Computed values

Crystal	Case	Theory	Remark	Result
Si₃N₄(0001) (β phase, NH₂: 6.0 nm⁻², NH: 6.0 nm⁻²)	Ta atom (in C8H21N3Ta; bonded to 3 N, and to N of the surface) of the adsorbed product of the step N-Ta(NtBu)(NEt2)2* + NH3 → N-Ta(NtBu)(NH2)(NEt2)* + HNEt2 (earlier: Ta(NtBu)(NEt2)3 binds at N-H and loses NEt2 as HNEt2), adsorbate coverage of 0.67 per nm²	r²SCAN+rVV10	the product may have lower forms	smallest bond length d(Ta–N) 1.79 Å; Ta-N bond length (max) 1.99 Å; adsorbate–surface Ta–N bond length 2.00 Å; height h above the top non-H atom of the adsorbate-free slab 2.0 Å
hydroxylated monoclinic ZrO₂ (1̄11) facet with 4.5 μ-OH groups per nm²	Ta atom (in C12H29N3Ta; bonded to 3 N, and to 2 O of the surface) of the adsorbed product of the step O-H* + Ta(NtBu)(NEt2)3 → O-Ta(NtBu)(NEt2)2* + HNEt2, adsorbate coverage of 0.75 per nm²	r²SCAN+rVV10	the product may have lower forms	smallest bond length d(Ta–N) 1.94 Å; Ta-N bond length (max) 2.03 Å; minimum Ta–O bond distance to the substrate 1.88 Å; longest Ta–O bond length to the surface 2.14 Å; height h above the top non-H atom of the adsorbate-free slab 1.1 Å